Calculations on cubic Ba₂RuInO₆ (barium ruthenium indium oxide) in Fm3̄m (under biaxial strain of +1.5% in the (111) plane, other dimensions fixed) with SevenNet-0 (machine-learned potential) (remark: not the ground state) yield an energy relative to the unstrained cell of 5.991 meV/atom and a mean in-plane stress, positive in tension of 4.284 GPa.

With PBEsol, we obtain for tetragonal ZnIn₂SnP₄ (zinc indium tin phosphide) in I4̄2m a hole mass (harmonic mean over directions) of 0.128 m_e, a shear modulus (Hill average) of 35.83 GPa, a Young's modulus (Hill average) of 91.74 GPa, an elastic constant C11 of 100.1 GPa and an elastic constant C12 of 53.58 GPa.

With MN15-L, we obtain for trigonal RbSi (rubidium silicide) in P3m1 a density of states within about 0.2 eV of the Fermi level of 0.421 states/eV per atom.

Calculations on WTi3C4 in P-6m2 with HSE06 yield a density of states within about 0.2 eV of the Fermi level of 0.576 states/eV per atom.

Calculations on monoclinic CdCu₂GeSeSTe₂ in Cm with MS2 yield a density of states within about 0.2 eV of the Fermi level of 0.030 states/eV per atom.

Calculations on tetragonal intermetallic InMg₅ in P4/mmm with PBEsol yield a formation energy of -0.03 eV/atom.

Calculations on orthorhombic FrCuS (francium copper sulfide) in Cmcm with PBEsol yield a volume of 33.7 Å³/atom.

With LAK, we obtain for hexagonal intermetallic YAgAl in P6̄2m a density of states within about 0.2 eV of the Fermi level of 0.553 states/eV per atom.